BaHo2NiO5 (space group Immm), temperature: 300, mass of: Ni, mass: 12.0 by Boltzmann equation in r2SCAN+U, with Ni's mass set to 12 (remark: without scattering by spins) → lattice thermal conductivity along the b axis at 300 K (BTE, r2SCAN+U) with the atomic mass of one element modified 3.84 W/m·K, κ$_L$ along c at 300 K (r2SCAN+U BTE, modified mass for one element) 3.20 W/m·K
KMn$_3$O$_6$ (space group Cm), temperature: 300, mass of: K, mass: 1.0 by Boltzmann equation in r2SCAN+U, with K's mass set to 1 (remark: without scattering by spins) → lattice thermal conductivity along the b axis at 300 K (BTE, r2SCAN+U) with the atomic mass of one element modified 33.64 W/m·K, κ$_L$ along c at 300 K (r2SCAN+U BTE, modified mass for one element) 4.27 W/m·K
BiMnInO5 (space group Pbam), temperature: 300, mass of: In, mass: 27.0 by Boltzmann equation in r2SCAN+U, with In's mass set to 27 (remark: without scattering by spins) → lattice thermal conductivity along the b axis at 300 K (BTE, r2SCAN+U) with the atomic mass of one element modified 3.12 W/m·K, κ$_L$ along c at 300 K (r2SCAN+U BTE, modified mass for one element) 5.33 W/m·K
Al$_3$CrO$_6$ (space group R3), temperature: 300, mass of: Cr, mass: 27.0 by Boltzmann equation in r2SCAN+U, with Cr's mass set to 27 (remark: without scattering by spins) → lattice thermal conductivity along the b axis at 300 K (BTE, r2SCAN+U) with the atomic mass of one element modified 31.35 W/m·K, κ$_L$ along c at 300 K (r2SCAN+U BTE, modified mass for one element) 32.58 W/m·K
barium monoferrite (space group Cmc2$_1$), temperature: 300, grain: 50, mass of: Ba, mass: 55.9 by Boltzmann equation in r2SCAN+U, with Ba's mass set to 55.9 (remark: without scattering by spins) → lattice thermal conductivity along the b axis at 300 K (BTE, r2SCAN+U) with the atomic mass of one element modified 2.39 W/m·K, κ$_L$ along c at 300 K (r2SCAN+U BTE, modified mass for one element) 2.79 W/m·K, directionally averaged κ$_L$ (300 K, 50 nm grains, r²SCAN+U phonon BTE, one element's mass modified) 1.66 W/m·K
Ca2TaMoO6 (space group P21/c), temperature: 300, grain: 50, mass of: Ca, mass: 89.0 by Boltzmann equation in r2SCAN+U, with Ca's mass set to 89 (remark: without scattering by spins) → lattice thermal conductivity along the b axis at 300 K (BTE, r2SCAN+U) with the atomic mass of one element modified 5.84 W/m·K, κ$_L$ along c at 300 K (r2SCAN+U BTE, modified mass for one element) 5.97 W/m·K, directionally averaged κ$_L$ (300 K, 50 nm grains, r²SCAN+U phonon BTE, one element's mass modified) 3.09 W/m·K
Mg$_2$VO$_3$ (space group P$\bar{3}$m1), temperature: 300, grain: 50, mass of: V, mass: 24.3 by Boltzmann equation in r2SCAN+U, with V's mass set to 24.3 (remark: without scattering by spins) → lattice thermal conductivity along the b axis at 300 K (BTE, r2SCAN+U) with the atomic mass of one element modified 41.58 W/m·K, κ$_L$ along c at 300 K (r2SCAN+U BTE, modified mass for one element) 43.76 W/m·K, directionally averaged κ$_L$ (300 K, 50 nm grains, r²SCAN+U phonon BTE, one element's mass modified) 23.90 W/m·K
MgNi4O8 (space group R-3m), temperature: 300, mass of: Mg, mass: 184.0 by Boltzmann equation in r2SCAN+U, with Mg's mass set to 184 (remark: without scattering by spins) → lattice thermal conductivity along the b axis at 300 K (BTE, r2SCAN+U) with the atomic mass of one element modified 25.25 W/m·K, κ$_L$ along c at 300 K (r2SCAN+U BTE, modified mass for one element) 8.11 W/m·K
CuCdMn2O6 (space group C2/m), temperature: 300, mass of: Cd, mass: 200.6 by Boltzmann equation in r2SCAN+U, with Cd's mass set to 200.6 (remark: without scattering by spins) → lattice thermal conductivity along the b axis at 300 K (BTE, r2SCAN+U) with the atomic mass of one element modified 9.12 W/m·K, κ$_L$ along c at 300 K (r2SCAN+U BTE, modified mass for one element) 5.78 W/m·K
Ni$_2$Ge$_3$O$_8$ (space group C2/m), temperature: 300, grain: 50, mass of: Ni, mass: 235.0 by Boltzmann equation in r2SCAN+U, with Ni's mass set to 235 (remark: without scattering by spins) → lattice thermal conductivity along the b axis at 300 K (BTE, r2SCAN+U) with the atomic mass of one element modified 12.82 W/m·K, κ$_L$ along c at 300 K (r2SCAN+U BTE, modified mass for one element) 16.04 W/m·K, directionally averaged κ$_L$ (300 K, 50 nm grains, r²SCAN+U phonon BTE, one element's mass modified) 5.18 W/m·K
LiNi3AlO5 (space group C2/m), temperature: 300, mass of: Al, mass: 110.4 by Boltzmann equation in r2SCAN+U, with Al's mass set to 110.4 (remark: without scattering by spins) → lattice thermal conductivity along the b axis at 300 K (BTE, r2SCAN+U) with the atomic mass of one element modified 8.50 W/m·K, κ$_L$ along c at 300 K (r2SCAN+U BTE, modified mass for one element) 10.34 W/m·K
ErCrTeO6 (space group P-31c), temperature: 300, mass of: Er, mass: 141.0 by Boltzmann equation in r2SCAN+U, with Er's mass set to 141 (remark: without scattering by spins) → lattice thermal conductivity along the b axis at 300 K (BTE, r2SCAN+U) with the atomic mass of one element modified 13.70 W/m·K, κ$_L$ along c at 300 K (r2SCAN+U BTE, modified mass for one element) 11.51 W/m·K